{"formula": "amorphous phase of InGaZnO₄ (3 K/ps quench)", "case": "Ga atom (with a share of the trapped electrons; neighbours O at 1.88, 1.93 and 1.94 Å; nearest metal Zn at 2.40 Å; 1.53 Å from the defect) at an O vacancy with one H 3.6 Å away (charge -1; as H on metal; the missing O was bonded to 2 In and 1 Zn; the metals nearest to the vacant site are Zn at 1.4 Å, Ga at 1.5 Å, In at 2.4 Å, Zn at 2.9 Å and Zn at 3.5 Å)", "xc": "LAK on r2SCAN geometries", "remark": "such values missed their lab check; a learned potential made the glass; metals trap two of the electrons, and in HSE06 such forms are almost never as stable as charge +1", "⁷¹Ga quadrupole coupling constant (C_Q) [MHz]": -31.9, "electric field gradient asymmetry parameter": 0.43}
{"formula": "amorphous 1:3:6 indium-gallium-zinc oxide", "case": "Ga atom (bonded to 4 O at 1.82 to 1.88 Å), defect-free, quenched sample 5", "xc": "HSE06 on r2SCAN geometries", "remark": "such values missed their lab check; a learned potential made the glass", "⁷¹Ga quadrupole coupling constant (C_Q) [MHz]": -12.7}
{"formula": "amorphous In-Ga oxide (In:Ga = 1:5)", "case": "Ga atom (bonded to 4 O; 3.70 Å from the defect) at an O vacancy (charge 0; the missing O was bonded to 3 Ga; nearest metals Ga at 1.5 Å, Ga at 1.8 Å, Ga at 2.4 Å, Ga at 2.9 Å and In at 3.6 Å)", "xc": "HSE06 on r2SCAN geometries", "remark": "such values missed their lab check; a learned potential made the glass", "⁷¹Ga quadrupole coupling constant (C_Q) [MHz]": 14.0}
{"formula": "amorphous Ga-Zn oxide (Ga:Zn = 5:1)", "case": "Ga atom (bonded to 5 O; 2.05 Å from the defect) at an O vacancy (charge 0; the missing O was bonded to 3 Ga and 1 Zn; nearest metals Ga at 1.6 Å, Ga at 1.8 Å, Ga at 2.1 Å, Zn at 2.7 Å and Ga at 3.5 Å)", "xc": "LAK on r2SCAN geometries", "remark": "such values missed their lab check; a learned potential made the glass", "⁷¹Ga quadrupole coupling constant (C_Q) [MHz]": -13.7}
{"formula": "amorphous 1:4:1 indium-gallium-zinc oxide", "case": "Ga atom (bonded to 4 O; 3.47 Å from the defect) at interstitial H (charge -1; as a hydroxyl; nearest metals Ga at 2.4 Å, Zn at 2.4 Å, Ga at 2.5 Å, Ga at 2.5 Å and In at 2.8 Å)", "xc": "LAK on r2SCAN geometries", "remark": "such values missed their lab check; a learned potential made the glass; metals trap two of the electrons, and in HSE06 such forms are almost never as stable as charge +1", "⁷¹Ga quadrupole coupling constant (C_Q) [MHz]": -18.3}
{"formula": "In-Ga-O in the amorphous phase (In:Ga at. ratio 1:2)", "case": "Ga atom (bonded to 5 O; 3.90 Å from the defect) at an O vacancy (charge 0; the missing O was bonded to 2 In and 1 Ga; nearest metals Ga at 1.6 Å, In at 1.7 Å, In at 2.7 Å, In at 2.9 Å and Ga at 3.4 Å)", "xc": "r²SCAN", "remark": "such values missed their lab check; a learned potential made the glass", "⁷¹Ga quadrupole coupling constant (C_Q) [MHz]": 19.2, "electric field gradient asymmetry parameter": 0.29}
{"formula": "Ga-Zn-O in the amorphous phase (Ga:Zn at. ratio 2:1)", "case": "Ga atom (bonded to 4 O; 3.84 Å from the defect) at interstitial H (charge -1; as H on metal; nearest metals Zn at 1.6 Å, Zn at 1.7 Å, Zn at 2.8 Å, Ga at 3.0 Å and Zn at 3.1 Å)", "xc": "r²SCAN", "remark": "such values missed their lab check; a learned potential made the glass; usually not the lowest form at this charge", "⁷¹Ga quadrupole coupling constant (C_Q) [MHz]": 12.9, "electric field gradient asymmetry parameter": 0.40}
{"formula": "Ga-Zn-O in the amorphous phase (Ga:Zn at. ratio 1:1)", "case": "Ga atom (bonded to 4 O; 3.50 Å from the defect) at an O vacancy (charge 0; the missing O was bonded to 1 Ga and 2 Zn; nearest metals Ga at 1.4 Å, Zn at 1.5 Å, Zn at 1.8 Å, Ga at 3.3 Å and Ga at 3.4 Å)", "xc": "r²SCAN", "remark": "such values missed their lab check; a learned potential made the glass", "⁷¹Ga quadrupole coupling constant (C_Q) [MHz]": 26.2, "electric field gradient asymmetry parameter": 0.23}
{"formula": "amorphous 1:3:2 indium-gallium-zinc oxide", "case": "Ga atom (bonded to 4 O; 3.66 Å from the defect) at an O vacancy with one H 2.2 Å away (charge -1; as H on metal; the missing O was bonded to 3 Ga; the metals nearest to the vacant site are Ga at 1.6 Å, Ga at 1.6 Å, Ga at 2.5 Å, Ga at 3.2 Å and Ga at 3.3 Å)", "xc": "LAK on r2SCAN geometries", "remark": "such values missed their lab check; a learned potential made the glass; metals trap two of the electrons, and in HSE06 such forms are almost never as stable as charge +1", "⁷¹Ga quadrupole coupling constant (C_Q) [MHz]": 28.4}
{"formula": "amorphous Ga₂O₃ (a-Ga₂O₃)", "case": "Ga atom (bonded to 4 O; to 5 O without the defect; 2.63 Å from the defect) at an O vacancy holding one H (charge -1; as H on metal; the missing O was bonded to 3 Ga; nearest metals Ga at 1.4 Å, Ga at 1.5 Å, Ga at 2.6 Å, Ga at 2.8 Å and Ga at 3.4 Å)", "xc": "r²SCAN", "remark": "such values missed their lab check; a learned potential made the glass; the structure isn't a minimum in HSE06; metals trap two of the electrons", "⁷¹Ga quadrupole coupling constant (C_Q) [MHz]": 46.6, "electric field gradient asymmetry parameter": 0.36}
{"formula": "Ga-Zn-O in the amorphous phase (Ga:Zn at. ratio 1:5)", "case": "Ga atom (bonded to 4 O; 3.97 Å from the defect) at interstitial H (charge -1; as H on metal; nearest metals Zn at 1.7 Å, Zn at 1.8 Å, Zn at 2.8 Å, Zn at 3.3 Å and Zn at 3.4 Å)", "xc": "r²SCAN", "remark": "such values missed their lab check; a learned potential made the glass; usually not the lowest form at this charge", "⁷¹Ga quadrupole coupling constant (C_Q) [MHz]": 13.0, "electric field gradient asymmetry parameter": 0.41}
{"formula": "amorphous In-Ga oxide (In:Ga = 2:1)", "case": "Ga atom (bonded to 5 O at 1.86 to 1.99 Å), defect-free, quenched sample 4", "xc": "HSE06 on r2SCAN geometries", "remark": "such values missed their lab check; a learned potential made the glass", "⁷¹Ga quadrupole coupling constant (C_Q) [MHz]": 10.2}